| Formula | Space group | System | Functional | Cell volume per atom [Å³/atom] |
|---|---|---|---|---|
| Y2Zn2Co | #71 | at 15 GPa | DFT-PBEsol | 16 |
| Zr8V | I4/mmm | +3% biaxial strain in the (001) plane | DFT (r2SCAN) | 23 |
| Zn2GeSiN4 | #82 | - | DFT (r2SCAN) | 11 |
| Sn3CuO4 | #38 | - | DFT (LDA) | 16 |